Calculated properties

According to r2SCAN meta-GGA, RuBr3 [C2/m] has a net magnetic moment μ of 0.25 μ_B/atom.
According to SCAN+rVV10, intermetallic TiRhNi2 [I4/mmm] has a net magnetic moment μ of 0.26 μ_B/atom.
According to r2SCAN meta-GGA, intermetallic Mn3Ga2Al [Cmmm] (+1.5% shear strain between [010] and [001]) has a net magnetic moment μ of 1.40 μ_B/atom.
At the HSE06 hybrid DFT level, Mn2CrSn [F-43m] shows a net magnetic moment μ of 3.28 μ_B/atom.
According to PBEsol+SOC, the manganese iron zinc nitride MnFe2ZnN [P4/mmm] (+2% biaxial strain in the (110) plane, other dimensions held) has a net magnetic moment μ of 1.43 μ_B/atom.
According to DFT (PBEsol), intermetallic HfFe4Pd [F-43m] has a net magnetic moment μ of 1.31 μ_B/atom.
At the r2SCAN meta-GGA level, Mo3Mn3Ir3SiGe2 [Imm2] (remark: doubtful) shows a net magnetic moment μ of 0.52 μ_B/atom.
According to r2SCAN+rVV10, Sr2Cr3As2O2 [I-4m2] (at 4 GPa) has a net magnetic moment μ of 0.34 μ_B/atom.
At the HSE06 hybrid DFT level, intermetallic TaCo3Zn2 [P4/mmm] (remark: doubtful: the cell isn't fully relaxed) shows a net magnetic moment μ of 0.78 μ_B/atom.
According to GAM, fluorite-type CrO2 [Fm-3m] has a net magnetic moment μ of 0.67 μ_B/atom. When CrO2 (P42/mnm) is measured, the saturation moment per atom is 0.67 μB (approximate).
According to WC, intermetallic RhNiHg2 [P4/mmm] (on the lattice of RhNiZn2) has a net magnetic moment μ of 0.00 μ_B/atom.
At the PBEsol+SOC level, MnCoP4 [P2/m] (on the lattice of MnRuP4) shows a net magnetic moment μ of 0.14 μ_B/atom.
At the HSE06 hybrid DFT level, intermetallic MnIr3 [P4/mmm] (remark: not the ground state) shows a net magnetic moment μ of 0.01 μ_B/atom.
At the HSE03 level, BaIrSiO6 [P312] (+2% uniaxial strain along [11-20]) shows a net magnetic moment μ of 0.33 μ_B/atom.
According to HSE06 hybrid DFT, VSnS2Se2 [P-3m1] has a net magnetic moment μ of 0.17 μ_B/atom.
At the MS1 level, the vanadium chromium sulfide V2CrS6 [P-31m] shows a net magnetic moment μ of 0.45 μ_B/atom.
At the DFT (PBEsol) level, the manganese germanide Mn3Ge [I4/mmm] (-0.5% biaxial strain in the (100) plane) (remark: not the ground state) shows a net magnetic moment μ of 1.16 μ_B/atom. Experimentally, unstrained Mn3Ge (D0_22, I4/mmm) has a saturation moment per atom of 0.23 μB (298 K, composition Mn3.4Ge).
At the TASK level, the calcium manganese phosphide CaMn2P2 [I4/mmm] shows a net magnetic moment μ of 1.16 μ_B/atom.
According to HISS, LiCo2GaO4 [I-42m] (remark: not the ground state) has a net magnetic moment μ of 0.75 μ_B/atom.
According to TPSS, PdNiCuSi [I-4m2] (on the lattice of PdNiCuGa) has a net magnetic moment μ of 0.00 μ_B/atom.
According to DFT-LDA, the manganese silver gold sulfide MnAg2AuS4 [I-42m] (-0.5% biaxial strain in the (001) plane) has a net magnetic moment μ of 0.25 μ_B/atom.
According to r2SCAN+D3(BJ), intermetallic MgTi2Cu3 [P4/mmm] (on the lattice of MgTi2Pd3) has a net magnetic moment μ of 0.33 μ_B/atom.
According to PBEsol+U, GdGaO3 [R3c] has a net magnetic moment μ of 1.40 μ_B/atom.
According to DFT (PBEsol), intermetallic Fe3Zn [Pm-3m] has a net magnetic moment μ of 1.68 μ_B/atom.
At the DFT (PBEsol) level, ordered Fe4CoSn0.5Ge0.5 [I4/mmm] shows a net magnetic moment μ of 1.62 μ_B/atom.
According to DFT (PBEsol), the yttrium cobalt silicide YCoSi [P4/nmm] has a net magnetic moment μ of 0.04 μ_B/atom.
According to r2SCAN+SOC, CrC [Fm-3m] (+0.8% biaxial strain in the (110) plane) has a net magnetic moment μ of 0.95 μ_B/atom.
At the revM11 level, the manganese zinc telluride MnZn3Te4 [P-42m] (+0.8% biaxial strain in the (110) plane) shows a net magnetic moment μ of 0.00 μ_B/atom.
According to revTPSS, intermetallic TiRhCuGa [F-43m] (on the lattice of TiRhCuSn) has a net magnetic moment μ of 0.00 μ_B/atom.
According to optB88-vdW, the titanium iron boride TiFeB2 [Amm2] has a net magnetic moment μ of 0.42 μ_B/atom.
According to SCAN+rVV10, Hf3VCN3 [Pmmm] (remark: doubtful) has a net magnetic moment μ of 0.28 μ_B/atom.
At the SOGGA level, SrMn2NAs [Cmcm] shows a net magnetic moment μ of 0.00 μ_B/atom.